DFT results

Crystal  System  Functional  Remark  C_Q (e²qQ/h) of ¹⁷O [MHz]  Quadrupolar asymmetry
amorphous In-Ga-Zn-O (In:Ga:Zn = 5:1:6)  O atom (bonded to 2 In, 1 Ga and 1 Zn; 3.94 Å from the defect) at an O vacancy holding one H (charge -1; as H on metal; the missing O was bonded to 1 In and 3 Zn; nearest metals Zn at 1.6 Å, Zn at 1.8 Å, In at 2.0 Å, Zn at 2.2 Å and Zn at 3.1 Å)  r2SCAN  such values missed their lab check; a learned potential made the glass; it may ionize in a larger cell; metals trap two of the electrons, and in HSE06 such forms are almost never as stable as charge +1  3.33  0.56